Calculated properties

sX-LDA predicts that BaCdB2O5 [C2] (on the lattice of BaMgB2O5) has a calculated minimum direct energy gap of 4.758 eV. GLLB-SC predicts that spinel Ge2SiN4 (+1% biaxial strain in the (111) plane) has a calculated minimum direct energy gap of 3.355 eV. DFT-PBEsol gives Ca2AuN [R3m] (on the lattice of Sr2AuN) a calculated minimum direct energy gap of 0.728 eV. DD-PBE0 gives Ga3AlPAs3 [Amm2] (+1.5% biaxial strain in the (001) plane, other dimensions held) a calculated minimum direct energy gap of 1.215 eV.